Calculated properties

AlWTaTi (No. 216) | DFT (PBEsol) | compression modulus 191 GPa
HfZr7S4 (C2/m), close pair | hybrid DFT (HSE06) (remark: doubtful: it includes the strain energy of another functional's geometry) | pairwise interaction energy ΔE_int (positive = repulsive) 0.007 eV
Al₇AgLa₂ (No. 115) | hybrid DFT (HSE06) | density of states within about 0.4 eV of the Fermi energy 0.279 states/eV per atom
Ga₂Os (No. 70), (001) surface, film thickness 8.7 Å | BLYP (remark: doubtful: it includes the strain energy of another functional's geometry) | E_surf 1.05 J/m^2
Al₈GaInN₁₀ (No. 83) | MS0 | ΔHf -0.99 eV atom⁻¹
Ru₂B₃ (No. 194) | BEEF-vdW | density of states within about 0.4 eV of the Fermi energy 0.228 states/eV per atom
Ti2PtSi2 (P4/mbm), neutral Ti vacancy, 30-atom cell, from the pure elements | PET-MAD-S 1.6 (machine-learned potential) | E_form 2.10 eV
Zn₅Co₂La, (010)-oriented slab, thickness t ≈ 7 Å (ordered-cell indices), Ga substitution at the outermost Zn sites | DFT (PBEsol) (remark: doubtful) | density of states within about 0.2 eV of the Fermi energy 0.642 states/eV per atom
Sr3Ir2Ga4 (C2/m), Ba substituting for Sr (15-fold site), 1 in 12 | DFT (r2SCAN) | ΔE_sub 0.38 eV
Co3PdNi3 (I4mm), (100) surface, 3.8 Å film | DFT (PBEsol) | E_surf 2.56 J/m^2
Mg4ScZn5 (P4/mmm) | GAM (remark: doubtful) | density of states within about 0.2 eV of the Fermi energy 0.421 states/eV per atom
Sc5Bi4Se (I4/mmm), (100) surface, 8.3 Å film | hybrid DFT (HSE06) | work function Φ 3.74 eV